Computed values

OFR2 predicts that Au_Ag in Ti3Ag (space group P4/nmm, tetragonal) (1/8 substitution) (remark: doubtful: it includes the strain energy of another functional's geometry) has a substitutional energy of -0.69 eV. HISS predicts that Y2RhSn (space group P21/m) has a mean density of states in a window of roughly ±0.2 eV centred on EF of 0.353 states/eV per atom. MACE-MPA-0 (machine-learned potential) gives Ti2PtNiAl2 (space group P-6m2, hexagonal) a formation energy from the elements of -0.72 eV atom⁻¹. r2SCAN meta-GGA predicts that Cd_Au in Ta4AuSiC2 (space group P-6m2, hexagonal) (1/4 substitution) has an a-axis length of 3.200 Å, a unit-cell parameter c of 12.96 Å, an average bond length at the dopant site (12 nearest neighbors) of 3.068 Å and a relative change in volume per atom of 0.637 %.